Crystal & Case & Functional & Remark & Overall barrier (largest rise from any state to a later one, desorption included) [eV] \\
\hline
hydroxylated monoclinic ZrO2(-111), with 2.3 terminal OH, 2.3 bridging OH and 2.3 H2O per nm² & reaction O-H* + SiH3(NiPr2) → O-SiH3* + HNiPr2 (first ligand exchange), 1.33 nm² cell & r2SCAN+rVV10 & this method missed its lab check on barriers; other bonds change too; the path ends above the lowest product, and the step's own rise may be far lower & 0.96 \\